DD-RSH-CAM run on rhombohedral YOF [R-3m], interstitial Cr finished: dNN(Cr–O) at q = -1 = 2.29 Å, dNN(Cr–O) at q = -2 = 2.28 Å
hybrid DFT (HSE06) run on sapphire (Al2O3), complex of aluminum-site magnesium and oxygen-site nitrogen, charge +3, spin 1/2, about C1 symmetry, nucleus: Mg with 5 O at 1.89 to 2.16 Å and 1 N at 2.11 Å, part of the defect, 2.11 Å from the atom with the most spin (remark: the isotropic part lacks core polarization) finished: smallest-magnitude principal value of the ²⁵Mg hyperfine tensor = -0.53 MHz, magnesium-25 hyperfine interaction along the principal axis of second-strongest coupling = 1.44 MHz, largest-magnitude principal value of the ²⁵Mg hyperfine tensor = 1.55 MHz
DFT (r2SCAN) run on Ni2Si [No. 62], silicon-site tantalum (remark: not checked against measurements) finished: Ta impurity formation energy, referenced to bulk Ta and bulk Si = 1.66 eV
optB88-vdW//rev-vdW-DF2 run on the reaction Co(CH2CHCH2)(CO)3* → Co(CH2CHCH)(CO)3* + H* on Co/Si-terminated CoSi(100) precovered with 20.5 Co per nm², 1.56 nm² cell (remark: the same calculation in rev-vdW-DF2 missed its lab check on clean surfaces' barriers; an adsorbed state may be short-lived; it may split as it lands; DFT didn't follow the whole path) finished: Ea from the adsorbed reactant = 0.94 eV
r²SCAN on HSE06 geometries run on m-ZrO2, zirconium-site gold, charge +2, spin 1/2, about C1 symmetry, nucleus: O with 3 Zr at 2.07 to 2.13 Å, 2.66 Å from the atom with the most spin finished: Voronoi spin population of the atom = 0.089 electrons
r²SCAN+rVV10 run on α-cristobalite SiO2(101) with 4.9 single silanols per nm², band of the antisymmetric Si-C stretch of CH3 bonded to Si (mixed with the rock of CH3 bonded to Si; 2 modes per cell) at the reacting site before the step O-SiMe3* + AlCl3 → O-AlCl2* + SiMe3Cl (earlier: SiMe3(NMe2) binds at O-H and loses NMe2 as HNMe2), 1.6 nm² cell (remark: such values missed their lab check in r2SCAN+rVV10; less sure, as it couples to atoms that were held) finished: mean harmonic wavenumber weighted by IR intensity = 691 cm^-1, harmonic wavenumber ν̃ of the deuterated analogue (D instead of H) = 555 cm^-1
r²SCAN+rVV10 + harmonic transition-state theory on rescaled rev-vdW-DF2 geometries and vibrations run on subsurface O migration toward the (100) surface of Cu, 5.1 O/nm² adlayer (3 per cell), initial state: weakest-bound atom at its most stable site up to 2.15 Å deep, final state: at its most stable surface site, others adsorbed throughout (remark: not checked against measurements) finished: common logarithm of the first-order rate constant (s⁻¹) at 200 °C = 7.4, common logarithm of the first-order rate constant (s⁻¹) at 300 °C = 8.3, common logarithm of the first-order rate constant (s⁻¹) at 400 °C = 9.0
DFT (r2SCAN) run on amorphous In-Ga-Zn oxide (In:Ga:Zn = 2:1:3), O atom (bonded to 3 In and 1 Zn at 1.96 to 2.40 Å), defect-free, quenched sample 6 (remark: such values missed their lab check; a learned potential made the glass; the sign means little, as η is near 1) finished: electric quadrupole coupling constant C_Q of the O-17 nucleus = 2.30 MHz, ηQ = 0.96
transition-state theory on RPBE//r²SCAN+rVV10 run on NH2/NH-terminated β-Si3N4(0001) (6.0 NH2/nm², 6.0 NH/nm²), etch step (*N)2(*NH)Si(CH3) + HF(g) → (*N)2(*NH)SiF + CH4(g) (HF replacing CH3), 1.50 nm² slab model (remark: r2SCAN+rVV10 missed its lab check on barriers; a higher saddle may lie on the way) finished: base-10 logarithm of the reaction rate in s⁻¹ per unoccupied site, starting from the gaseous reactant at 1 Torr and 250 °C = -12.9, base-10 logarithm of the reaction rate in s⁻¹ per unoccupied site, starting from the gaseous reactant at 1 Torr and 600 °C = -6.4, log base 10 of the per-second reaction rate constant of the adsorbed species at 25 °C = -22.9, log base 10 of the per-second reaction rate constant of the adsorbed species at 250 °C = -7.3, log base 10 of the per-second reaction rate constant of the adsorbed species at 600 °C = 1.0
optB88-vdW//rev-vdW-DF2 run on CH3CH2I* dissociation into CH2CH2I* + H* on the Ru(0001) surface at an acac coverage of 2.5 nm⁻², 1.59 nm² cell, acac: acetylacetonate (remark: the same calculation in rev-vdW-DF2 missed its lab check on clean surfaces' barriers; the barrier may be too high, as the path starts above the reactants' lowest state; the clean surface's cell may differ in width; the clean surface's value is doubtful) finished: transition-state destabilization relative to the clean surface, both energies referenced to the gas (positive = less stable) = 1.73 eV
ωB97X-D3(BJ) run on pre-reaction complex of the gas-phase protolysis MoO2(NH2)Br + NH3 → MoO2(NH2)2 + HBr, in the singlet electronic state finished: scissile Mo–Br bond distance = 2.51 Å, Mo-Br MBO (bond broken on reaction) = 0.89, scissile H–N bond distance = 1.01 Å, H-N MBO (bond broken on reaction) = 0.97, Mo–N distance (bond formed in the reaction) = 2.34 Å, bond order (Mayer) of the Mo–N bond formed on going from reactants to products = 0.38
DFT (r2SCAN) run on F_O in low-density a-InGaZnO4 (5.24 g/cm³), first shell of the O site before the defect is introduced: Zn at 2.00 Å, In at 2.04 and 2.05 Å (remark: a learned potential made the glass; not checked against measurements; one site in one model) finished: Fermi level, counted upwards from the conduction band minimum, at which the ion takes two electrons and parts into a neutral O vacancy and a distant ion (charge +1) = 0.58 eV
G0W0@ωB97X-D3(BJ)//ωB97X-D3(BJ) run on gaseous BH(NH2)2, name: diaminoborane (remark: not checked against measurements) finished: binding energy of the occupied level numbered 8 from the HOMO, degenerate sets counted once = 26.7 eV, binding energy of the occupied level numbered 9 from the HOMO, degenerate sets counted once = 27.4 eV
DFT (r2SCAN) run on O interstitial near the amorphous HfO2/amorphous SiO2 interface, depth of 5.3 Å in amorphous HfO2 from interface 1, 2 O neighbor(s) in charge state +2, 3 Hf neighbor(s) in charge state -2 (remark: one site in one model; shallow levels aren't counted; the defect moves or rebonds away from this site) finished: equilibrium charge state for EF = E_VBM of a-HfO2 = 2 e, defect charge state with the Fermi level at the conduction band edge of amorphous HfO2 = -2 e
r²SCAN+rVV10 run on unsupported 8-cation-layer (101) slab cleaved from ferroelectric o-Hf0.5Zr0.5O2 (Pca21), polar along c, Hf and Zr ordered in alternate layers, after adsorption of 1 HCl on each face of the 37 Å² cell (remark: not checked against measurements; it may have no barrier to the lower form; only metastable) finished: vertical distance from cation layer 1 to cation layer 2, counted from the surface with positive bound charge = 1.511 Å, vertical distance from cation layer 2 to cation layer 3, counted from the surface with positive bound charge = 1.937 Å, vertical distance from cation layer 3 to cation layer 4, counted from the surface with positive bound charge = 1.787 Å, vertical distance from cation layer 4 to cation layer 5, counted from the surface with positive bound charge = 1.864 Å, vertical distance from cation layer 5 to cation layer 6, counted from the surface with positive bound charge = 1.820 Å, vertical distance from cation layer 6 to cation layer 7, counted from the surface with positive bound charge = 1.895 Å
DFT (r2SCAN) run on TiN [No. 225], pure shear stress on the (111) plane in the [11-2] direction (remark: past the first instability in r2SCAN) finished: smallest titanium–nitrogen separation at maximum stress between atoms that were neighbours at zero strain = 1.89 Å, largest separation of initially neighbouring titanium and nitrogen atoms at the highest stress reached = 2.49 Å
HSE06 (relaxed in HSE06) run on H_i in a-Ga-Sn-Zn-O (Ga:Sn:Zn = 1:2:4) (remark: a learned potential made the glass; not checked against measurements) finished: standard deviation across sites of the energy of a hydroxyl next to two trapped electrons relative to the hydride in charge state -1 = 0.43 eV
LAK on r²SCAN geometries run on amorphous InGaZnO_x (In/Ga/Zn molar ratio 1/4/1), O atom (bonded to 3 Ga; to 2 Ga without the defect; 3.53 Å from the defect) at an O vacancy with one H 2.5 Å away (charge +1; as H on metal; the missing O was bonded to 3 Ga; the metals nearest to the vacant site are Ga at 1.8 Å, Ga at 2.2 Å, Ga at 2.3 Å, Zn at 2.8 Å and Ga at 3.1 Å) (remark: such values missed their lab check; a learned potential made the glass) finished: electric quadrupole coupling constant C_Q of the O-17 nucleus = -5.15 MHz
r²SCAN+rVV10 run on SiMe3(NMe2) adsorbed on Ge(100)-(2×1), with one SH and one H on each dimer, and every SH on the same side of the row, coverage 0.78 per nm², reacted: SiC5H16N (with H from the surface, unbound) (remark: not checked against measurements; other products may be lower) finished: reaction energy for chemisorption from the gas, with reaction at the surface (negative = exothermic) = -0.84 eV
ωB97M-V//ωB97X-D3(BJ) run on gas-phase dissociation Pd(OH)(Me-amd)⁻ → Pd(OH)⁻ + Me-amd, Me-amd: N,N'-dimethylacetamidinato (remark: not checked against measurements) finished: dissociation energy at 0 K = 2.84 eV
HSE06 on r²SCAN geometries run on amorphous InGaO_x (In/Ga = 1/2), H atom (of a hydroxyl; nearest O at 1.089 and 1.37 Å; its O has Ga at 1.87 Å (which has 4 O), Ga at 1.88 Å (4 O)) at interstitial H (charge -1; as a hydroxyl; nearest metals Ga at 2.4 Å, Ga at 2.4 Å, Ga at 2.5 Å, Ga at 2.7 Å and In at 2.9 Å) (remark: such values missed their lab check, which had only other elements; a learned potential made the glass; metals trap two of the electrons, and in HSE06 such forms are almost never as stable as charge +1; includes a lasting rearrangement of the glass) finished: ²H C_Q = 0.058 MHz, ηQ = 0.33
r²SCAN+rVV10 run on ferroelectric Pca2_1 Hf0.5Zr0.5O2(001) film sandwiched between O-terminated IrO2(100) electrodes under short-circuit conditions, 8 cation planes thick, ordered alloy, rutile IrO2 strained to fit the film, abrupt single-domain model, polarization counted from cubic fluorite, with 1 O removed for each outermost cation at its top interface, polarized away from the top interface (remark: not checked against measurements; an electrode reconstructed) finished: Pz(film center)/Pz(bulk) = 83 %
r²SCAN+rVV10 run on polar orthorhombic (Pca21) Hf0.5Zr0.5O2 with Sc on 6.25% of the cation sites and H on 3.12% of the anion sites, stress-free, one quasi-random Hf15Zr15Sc2O62H2 cell finished: mass density = 7.966 g/cm³, effective frequency of the polar phonons = 319 cm^-1
r²SCAN+rVV10 run on an SnS-type monolayer of SiGeSeTe (Si and Te above, Ge and Se below), in a form with no polar shift, on the polar form's lattice (remark: not checked against measurements; the gap closes away from the polar form, so it's sensitive to the k-mesh) finished: energy referenced to the polar state = 223.53 meV per 4-atom cell
DFT (r2SCAN) run on amorphous InZnO_x (In/Zn = 2/1), In atom (bonded to 5 O; 2.79 Å from the defect) at an O vacancy (charge +2; the missing O was bonded to 3 In; nearest metals In at 2.3 Å, In at 2.7 Å, In at 2.8 Å, Zn at 2.9 Å and Zn at 3.0 Å) (remark: not checked against measurements; a learned potential made the glass; includes a lasting rearrangement of the glass; without the cell's charged background, about 0.2 eV higher per unit of positive charge; with the core hole its sign may differ) finished: initial-state ΔBE(In 1s) vs. the In mean in the defect-free film = 0.22 eV, change in the atom's initial-state In 1s binding energy on introducing the defect = 0.46 eV
PBEsol on HSE06 geometries run on zinc-blende SiGe [F-43m], Mn on Si's site, an ordered alloy, charge -1, spin 2, about Cs symmetry (remark: may be spin-contaminated) finished: total net spin on germanium atoms = -0.01 electrons, total net spin on manganese atoms = 3.91 electrons, total net spin on silicon atoms = 0.10 electrons
r²SCAN+rVV10 run on amorphous HfO2 with a surface OH density of 6.7 nm⁻², band of the O-H stretch of weakly hydrogen-bonded OH bonded to two Hf (the higher in wavenumber of 2 such; 2 modes per cell) at the reacting site before the step O-H* + O-HfCl3* → (O)2HfCl2* + HCl (earlier: HfCl4 binds at O-H and loses Cl as HCl), A_cell = 1.2 nm² (remark: such values missed their lab check in r2SCAN+rVV10; one small patch, and a learned potential made the glass; rough for a hydrogen-bonded group) finished: anharmonic frequency (Morse estimate) = 3544 cm^-1
DD-PBE0 on HSE06 geometries run on 4H-SiC, complex of a carbon-on-silicon antisite defect and a carbon-on-silicon antisite defect, 4H polytype, charge +1, spin 1/2, on the quasi-cubic site of Si and the quasi-cubic site of Si, about C1 symmetry, nucleus: Si with 4 C at 1.87 to 1.90 Å, 1.9 Å from the atom with the most spin finished: Voronoi spin population of the atom = 0.009 electrons
optB88-vdW//rev-vdW-DF2 run on reaction Ir(cod)(Cp)* → Ir(cod)* + (Cp)* on Ir(111) precovered with 5.6 NH per nm², 1.61 nm² cell, cod: 1,5-cyclooctadiene (remark: the same calculation in rev-vdW-DF2 missed its lab check on clean surfaces' barriers; the layer has a lower arrangement that the search missed; the search may have missed a lower arrangement of the layer; the saddle is mainly another motion than the bond's breaking) finished: Ea from the adsorbed reactant = 1.73 eV, ETS relative to the gas-phase reactant = 0.50 eV
optB86b-vdW on r²SCAN geometries run on Ta2N [P-31m], Bi on N's site, the lowest of the inequivalent sites, rich limits set by the pure elements or spontaneous vacancies, ignoring other compounds (remark: not checked against measurements) finished: Bi impurity formation energy in the Ta-rich limit, referenced to bulk Bi = 8.93 eV, Bi impurity formation energy in the N-rich limit, referenced to bulk Bi = 12.02 eV
DFT (r2SCAN) run on Sb substituting for Si at the coincidence interface of Si-terminated CoSi2(111) with Ti(0001), substituting on the most compressed Si site, one solute atom per 0.86 nm², matched at 7:12 surface cells, rotated by 10.9°, Ti strained by -2.2% and -2.2% (remark: not checked against measurements; an idealized interface, with no sites tried inside the Ti; the partner has distorted; the host has moments that may be an artifact; the interface was relaxed in a higher electronic state) finished: solute segregation energy, referenced to a substitutional site in bulk CoSi2 (negative values favour segregation) = 0.10 eV
DFT (r2SCAN) run on substitutional Co on an Mo site at the coincidence interface between tetragonal MoSi2(110) and Si-terminated cubic 3C-SiC(111), solute coverage 1 atom per 0.71 nm², 4:9 coincidence cell, 0.1° rotation, SiC strained -2% and -2.3% (remark: this method missed its lab check; an idealized interface, with no sites tried inside the SiC; includes a transfer of charge that parted faces wouldn't have) finished: Rice-Wang change in work of separation per solute atom, solute on the SiC fracture surface (negative if embrittling) = 2.06 eV, solute-induced change in the work of separation per unit area, with the solute left on the SiC fracture surface = 0.47 J/m²